First-principles data

[ωB97M-V//r²SCAN+rVV10] Hf(NEtMe)4 adsorbed on α-cristobalite SiO2(101) with 4.9 single silanols per nm², coverage 0.61 per nm², reacted: HfC12H34N4 (with H2 from the surface, on O) (remark: the same calculation in r2SCAN+rVV10 missed its lab check; other products may be lower): reactive adsorption energy from the gas (negative if exothermic) = -3.01 eV
[ωB97M-V//r²SCAN+rVV10] acetylacetone (enol) adsorbed on Si(111), with one H on each top Si atom, coverage 0.87 per nm², reacted: C5H9O2 (with H from the surface, on Si) (remark: not checked against measurements; other products may be lower): reactive adsorption energy from the gas (negative if exothermic) = -1.36 eV